First-principles data

Formula	Symmetry	System	Method	Result
SrCaNBr	R3m, rhombohedral	-	DFT-PBEsol	εs 14.4
Ag2Pd3Zn	P4/mmm	-	DFT-PBEsol	cell volume per atom 14.9 Å³/atom
ZrNb3C3	R3m, rhombohedral	-	N12	cell volume per atom 12.5 Å³/atom
ReGe	P2_13, cubic	with the lattice vectors of ReSi	HSEsol	calculated bandgap energy 0.00 eV
ordered Cd0.4Zn0.6S0.8Se0.2	I-4m2, tetragonal	with the lattice vectors of Mg2Zn3S4Se	DFT-r2SCAN	lowest ω_opt(Γ) (< 0 if imaginary) 26.83 1/cm; average ε∞ 5.719; polarization-averaged long-wavelength refractive index 2.392
Ta4Nb2C5N	Cm	-	SevenNet-l3i5 (machine-learned potential)	cell volume per atom 11.6 Å³/atom
GaAl2As2P	Cm, monoclinic	-	DFT-HSE06	calculated direct band gap 2.274 eV
MgPtPdSi	F-43m	-	DFT (LDA)	cell volume per atom 14.0 Å³/atom
Sc2TiN3	P-3m1, trigonal	-	DFT-r2SCAN	cell volume per atom 10.6 Å³/atom
Ba2CaSnTe4	P2/m, monoclinic	with the lattice vectors of Sr2CaSnTe4	DFT-r2SCAN	calculated direct band gap 1.966 eV
Nb3CuRh2	C2/m	-	PET-OMat-S (machine-learned potential)	ΔEf -0.24 eV atom⁻¹
InGa6P5As2	R3m, rhombohedral	-	DFT-PBEsol	isotropic shear modulus μ (Hill approximation) 45.45 GPa; aggregate Young's modulus Y (VRH) 113.8 GPa; second-order elastic constant C11 143.6 GPa; second-order elastic constant C12 45.00 GPa; second-order elastic constant C13 37.71 GPa